{"formula": "TiMoP", "sg": "P-62m", "xc": "DFT (r2SCAN)", "Ti 3d contribution to N(EF) in states per eV per Ti atom": 0.35, "Mo 4d contribution to N(EF) in states per eV per Mo atom": 0.54, "P 3p contribution to N(EF) in states per eV per P atom": 0.074}
{"formula": "BiOTeSe2", "sg": "P4/nmm", "xc": "DFT (r2SCAN)", "Bi 6s contribution to N(EF) in states per eV per Bi atom": 0.005, "Bi 6p contribution to N(EF) in states per eV per Bi atom": 0.015, "O 2p contribution to N(EF) in states per eV per O atom": 0.010, "Te 5s contribution to N(EF) in states per eV per Te atom": 0.023, "Te 5p contribution to N(EF) in states per eV per Te atom": 0.33, "Se 4p contribution to N(EF) in states per eV per Se atom": 0.15}
{"formula": "UOs3", "sg": "Pm-3m", "xc": "DFT (r2SCAN)", "U 6d contribution to N(EF) in states per eV per U atom": 0.27, "U 5f contribution to N(EF) in states per eV per U atom": 0.67, "Os 5d contribution to N(EF) in states per eV per Os atom": 0.48}
{"formula": "HfMn6Ge6", "sg": "P6/mmm", "xc": "DFT (r2SCAN)", "Hf 5d contribution to N(EF) in states per eV per Hf atom": 0.35, "Mn 3d contribution to N(EF) in states per eV per Mn atom": 0.33, "Ge 4s contribution to N(EF) in states per eV per Ge atom": 0.016, "Ge 4p contribution to N(EF) in states per eV per Ge atom": 0.11}
{"formula": "TiRhPd", "sg": "P63/mmc", "xc": "DFT (r2SCAN)", "Ti 3d contribution to N(EF) in states per eV per Ti atom": 1.29, "Rh 4d contribution to N(EF) in states per eV per Rh atom": 0.46, "Pd 4d contribution to N(EF) in states per eV per Pd atom": 0.31}
{"formula": "Sr6Ca2Co3Fe5O24", "sg": "P2", "xc": "r2SCAN+U", "Sr 4d contribution to N(EF) in states per eV per Sr atom": 0.002, "Ca 3d contribution to N(EF) in states per eV per Ca atom": 0.002, "Co 3d contribution to N(EF) in states per eV per Co atom": 0.093, "Fe 3d contribution to N(EF) in states per eV per Fe atom": 0.11, "O 2p contribution to N(EF) in states per eV per O atom": 0.11}
{"formula": "La6PdGa2", "sg": "P-62m", "xc": "DFT (r2SCAN)", "La 5d contribution to N(EF) in states per eV per La atom": 0.70, "La 4f contribution to N(EF) in states per eV per La atom": 0.081, "Pd 4d contribution to N(EF) in states per eV per Pd atom": 0.13, "Ga 4s contribution to N(EF) in states per eV per Ga atom": 0.010, "Ga 4p contribution to N(EF) in states per eV per Ga atom": 0.22}
{"formula": "Ca3Si2N2", "sg": "P2_1/m", "xc": "DFT (r2SCAN)", "Ca 3d contribution to N(EF) in states per eV per Ca atom": 0.11, "Si 3p contribution to N(EF) in states per eV per Si atom": 0.21, "N 2p contribution to N(EF) in states per eV per N atom": 0.068}
{"formula": "PuRe2SiC", "sg": "Cmcm", "xc": "DFT (r2SCAN)", "Pu 6d contribution to N(EF) in states per eV per Pu atom": 0.37, "Pu 5f contribution to N(EF) in states per eV per Pu atom": 1.12, "Re 5d contribution to N(EF) in states per eV per Re atom": 0.62, "Si 3p contribution to N(EF) in states per eV per Si atom": 0.14, "C 2p contribution to N(EF) in states per eV per C atom": 0.11}
{"formula": "Dy2CdGe2", "sg": "P4/mbm", "xc": "DFT (r2SCAN)", "Dy 5d contribution to N(EF) in states per eV per Dy atom": 0.49, "Cd 4d contribution to N(EF) in states per eV per Cd atom": 0.012, "Ge 4s contribution to N(EF) in states per eV per Ge atom": 0.003, "Ge 4p contribution to N(EF) in states per eV per Ge atom": 0.14}
{"formula": "Mg7Ag2In", "sg": "P3m1", "xc": "DFT (r2SCAN)", "Ag 4d contribution to N(EF) in states per eV per Ag atom": 0.020, "In 5s contribution to N(EF) in states per eV per In atom": 0.041, "In 5p contribution to N(EF) in states per eV per In atom": 0.62}
{"formula": "LaNi8P5", "sg": "Pmmn", "xc": "DFT (r2SCAN)", "La 5d contribution to N(EF) in states per eV per La atom": 0.56, "La 4f contribution to N(EF) in states per eV per La atom": 0.17, "Ni 3d contribution to N(EF) in states per eV per Ni atom": 0.56, "P 3p contribution to N(EF) in states per eV per P atom": 0.35}
{"formula": "Zr2AuGa3", "sg": "Fmmm", "xc": "DFT (r2SCAN)", "Zr 4d contribution to N(EF) in states per eV per Zr atom": 0.69, "Au 5d contribution to N(EF) in states per eV per Au atom": 0.13, "Ga 4s contribution to N(EF) in states per eV per Ga atom": 0.015, "Ga 4p contribution to N(EF) in states per eV per Ga atom": 0.14}
{"formula": "Sc2HfPt9", "sg": "P4/mmm", "xc": "DFT (r2SCAN)", "Sc 3d contribution to N(EF) in states per eV per Sc atom": 0.12, "Hf 5d contribution to N(EF) in states per eV per Hf atom": 0.15, "Pt 5d contribution to N(EF) in states per eV per Pt atom": 0.60}
{"formula": "CrRh6Al5", "sg": "Immm", "xc": "DFT (r2SCAN)", "Cr 3d contribution to N(EF) in states per eV per Cr atom": 1.19, "Rh 4d contribution to N(EF) in states per eV per Rh atom": 0.37, "Al 3p contribution to N(EF) in states per eV per Al atom": 0.081}
{"formula": "ScMg2Rh3", "sg": "P-3m1", "xc": "DFT (r2SCAN)", "Sc 3d contribution to N(EF) in states per eV per Sc atom": 0.23, "Rh 4d contribution to N(EF) in states per eV per Rh atom": 0.44}
{"formula": "PdAg6Au12", "sg": "R-3", "xc": "DFT (r2SCAN)", "Pd 4d contribution to N(EF) in states per eV per Pd atom": 0.31, "Ag 4d contribution to N(EF) in states per eV per Ag atom": 0.045, "Au 5d contribution to N(EF) in states per eV per Au atom": 0.087}
{"formula": "Co13Pt3", "sg": "P-6m2", "xc": "DFT (r2SCAN)", "Co 3d contribution to N(EF) in states per eV per Co atom": 0.82, "Pt 5d contribution to N(EF) in states per eV per Pt atom": 0.29}
{"formula": "NiPdP", "sg": "P4/nmm", "xc": "DFT (r2SCAN)", "Ni 3d contribution to N(EF) in states per eV per Ni atom": 0.70, "Pd 4d contribution to N(EF) in states per eV per Pd atom": 0.39, "P 3p contribution to N(EF) in states per eV per P atom": 0.50}
{"formula": "Ni2Pd3", "sg": "C2/c", "xc": "DFT (r2SCAN)", "Ni 3d contribution to N(EF) in states per eV per Ni atom": 1.12, "Pd 4d contribution to N(EF) in states per eV per Pd atom": 0.58}
{"formula": "ordered LaNiAs0.5P0.5", "sg": "P-6m2", "xc": "DFT (r2SCAN)", "La 5d contribution to N(EF) in states per eV per La atom": 0.49, "La 4f contribution to N(EF) in states per eV per La atom": 0.043, "Ni 3d contribution to N(EF) in states per eV per Ni atom": 0.26, "As 4s contribution to N(EF) in states per eV per As atom": 0.004, "As 4p contribution to N(EF) in states per eV per As atom": 0.18, "P 3p contribution to N(EF) in states per eV per P atom": 0.11}
{"formula": "LaRhIr2B2", "sg": "Cmmm", "xc": "DFT (r2SCAN)", "La 5d contribution to N(EF) in states per eV per La atom": 0.20, "La 4f contribution to N(EF) in states per eV per La atom": 0.061, "Rh 4d contribution to N(EF) in states per eV per Rh atom": 0.41, "Ir 5d contribution to N(EF) in states per eV per Ir atom": 0.43, "B 2p contribution to N(EF) in states per eV per B atom": 0.19}
{"formula": "NbPt6Ag", "sg": "P4/mmm", "xc": "DFT (r2SCAN)", "Nb 4d contribution to N(EF) in states per eV per Nb atom": 0.45, "Pt 5d contribution to N(EF) in states per eV per Pt atom": 0.81, "Ag 4d contribution to N(EF) in states per eV per Ag atom": 0.19}
{"formula": "MnPd5Sb", "sg": "P4/mmm", "xc": "DFT (r2SCAN)", "Mn 3d contribution to N(EF) in states per eV per Mn atom": 0.15, "Pd 4d contribution to N(EF) in states per eV per Pd atom": 0.15, "Sb 5s contribution to N(EF) in states per eV per Sb atom": 0.051, "Sb 5p contribution to N(EF) in states per eV per Sb atom": 0.34}
{"formula": "VFeNi2", "sg": "P4/mmm", "xc": "DFT (r2SCAN)", "V 3d contribution to N(EF) in states per eV per V atom": 0.97, "Fe 3d contribution to N(EF) in states per eV per Fe atom": 0.55, "Ni 3d contribution to N(EF) in states per eV per Ni atom": 0.61}
{"formula": "HoMnGe", "sg": "Pnma", "xc": "DFT (r2SCAN)", "Ho 5d contribution to N(EF) in states per eV per Ho atom": 1.11, "Mn 3d contribution to N(EF) in states per eV per Mn atom": 0.89, "Ge 4s contribution to N(EF) in states per eV per Ge atom": 0.012, "Ge 4p contribution to N(EF) in states per eV per Ge atom": 0.17}
{"formula": "Sc2Fe3Al", "sg": "R-3m", "xc": "DFT (r2SCAN)", "Sc 3d contribution to N(EF) in states per eV per Sc atom": 0.50, "Fe 3d contribution to N(EF) in states per eV per Fe atom": 0.56, "Al 3p contribution to N(EF) in states per eV per Al atom": 0.25}
{"formula": "TiMo", "sg": "Cmmm", "xc": "DFT (r2SCAN)", "Ti 3d contribution to N(EF) in states per eV per Ti atom": 1.13, "Mo 4d contribution to N(EF) in states per eV per Mo atom": 0.66}
{"formula": "Sc3Rh3Ga8", "sg": "Immm", "xc": "DFT (r2SCAN)", "Sc 3d contribution to N(EF) in states per eV per Sc atom": 0.72, "Rh 4d contribution to N(EF) in states per eV per Rh atom": 0.54, "Ga 4s contribution to N(EF) in states per eV per Ga atom": 0.029, "Ga 4p contribution to N(EF) in states per eV per Ga atom": 0.31}
{"formula": "PuCu2", "sg": "Imma", "xc": "DFT (r2SCAN)", "Pu 6d contribution to N(EF) in states per eV per Pu atom": 0.65, "Pu 5f contribution to N(EF) in states per eV per Pu atom": 1.06, "Cu 3d contribution to N(EF) in states per eV per Cu atom": 0.074}
{"formula": "BaRhPuS3", "sg": "Cmcm", "xc": "DFT (r2SCAN)", "Ba 5d contribution to N(EF) in states per eV per Ba atom": 0.067, "Rh 4d contribution to N(EF) in states per eV per Rh atom": 0.65, "Pu 6d contribution to N(EF) in states per eV per Pu atom": 0.10, "Pu 5f contribution to N(EF) in states per eV per Pu atom": 0.29, "S 3p contribution to N(EF) in states per eV per S atom": 0.13}
{"formula": "BaRhZnGa", "sg": "R3m", "xc": "DFT (r2SCAN)", "Ba 5d contribution to N(EF) in states per eV per Ba atom": 0.70, "Rh 4d contribution to N(EF) in states per eV per Rh atom": 0.50, "Zn 3d contribution to N(EF) in states per eV per Zn atom": 0.012, "Ga 4s contribution to N(EF) in states per eV per Ga atom": 0.036, "Ga 4p contribution to N(EF) in states per eV per Ga atom": 0.59}